Calculations on Tl2Hg2ZrCl6 (C2/m) with r²SCAN+rVV10 yield a 6s-projected electron count per Tl site in the occupied bands of 1.9, a centre of gravity of the occupied Tl 6s states with respect to the top of the valence band of -4.27 eV, a 6p-projected electron count per Tl site in the occupied bands of 0.9, a 5d-projected electron count per Hg site in the occupied bands of 10, a centre of gravity of the occupied Hg 5d states with respect to the top of the valence band of -4.84 eV and a 4d-projected electron count per Zr site in the occupied bands of 2.4.
With r2SCAN, we obtain for Rb2HPO3 (Pnma) a 2p-projected electron count per O site in the occupied bands of 5.1 and a centre of gravity of the occupied O 2p states with respect to the top of the valence band of -2.02 eV.
Calculations on LiTl2EuCl6 (P21/c) with r²SCAN+rVV10 yield a 6s-projected electron count per Tl site in the occupied bands of 1.9, a centre of gravity of the occupied Tl 6s states with respect to the top of the valence band of -2.66 eV, a 6p-projected electron count per Tl site in the occupied bands of 0.7, a 5d-projected electron count per Eu site in the occupied bands of 1.7, a 4f-projected electron count per Eu site in the occupied bands of 6.3 and a centre of gravity of the occupied Eu 4f states with respect to the top of the valence band of -1.14 eV.
With r2SCAN, we obtain for Na3BP2O8 (C2/c) a 2p-projected electron count per B site in the occupied bands of 1.1, a centre of gravity of the occupied B 2p states with respect to the top of the valence band of -6.51 eV, a 3p-projected electron count per P site in the occupied bands of 1.1, a centre of gravity of the occupied P 3p states with respect to the top of the valence band of -4.94 eV, a 2p-projected electron count per O site in the occupied bands of 5.0 and a centre of gravity of the occupied O 2p states with respect to the top of the valence band of -2.60 eV.
With r²SCAN+rVV10, we obtain for RbTlSiS3 (C2/m) a 3p-projected electron count per S site in the occupied bands of 4.7 and a centre of gravity of the occupied S 3p states with respect to the top of the valence band of -2.13 eV.
With r2SCAN, we obtain for Al2HfO5 (Cmcm) a 3p-projected electron count per Al site in the occupied bands of 0.7, a centre of gravity of the occupied Al 3p states with respect to the top of the valence band of -3.43 eV, a 5d-projected electron count per Hf site in the occupied bands of 1.7, a centre of gravity of the occupied Hf 5d states with respect to the top of the valence band of -3.19 eV, a 2p-projected electron count per O site in the occupied bands of 5.1 and a centre of gravity of the occupied O 2p states with respect to the top of the valence band of -2.24 eV.
Calculations on CaPd3Rh4O12 (Im-3) with r2SCAN yield a 4d-projected electron count per Pd site in the occupied bands of 8.4, an occupied Pd 4d band center relative to the Fermi level of -2.24 eV, a 4d-projected electron count per Rh site in the occupied bands of 7.1, an occupied Rh 4d band center relative to the Fermi level of -3.21 eV, a 2p-projected electron count per O site in the occupied bands of 4.9 and an occupied O 2p band center relative to the Fermi level of -4.32 eV.
Calculations on Cu8TeS4 (Cm) with r2SCAN yield a 3p-projected electron count per S site in the occupied bands of 4.9 and an occupied S 3p band center relative to the Fermi level of -3.90 eV.